Computed values

formula, system, method, remark, "O 1s core ionization energy (relative to the vacuum level of the surface with no adsorbate, calibrated using one experimental peak) [eV]", binding energy offset of the oxygen 1s photoemission peak from the substrate's own peak [eV], "O 1s CLS in the initial-state approximation, relative to the substrate peak [eV]", ΔBE_final(O 1s) vs. substrate peak [eV]
dehydrated amorphous SiO2 surface exposing strained silicon atoms and bearing 1.4 free OH groups per square nanometer, "O atom (bonded to H and S; donating an H bond to O) of intact adsorbed MeSO3H, coverage 0.69 per nm²", r2SCAN ΔSCF on r2SCAN+rVV10 geometries, "its lab check passed, but had no case like this; one small patch, and a learned potential made the glass; the surface is metastable, as it has a lower form; at best metastable, as a reacted form is lower", 540.39, 2.22, 2.10, 0.12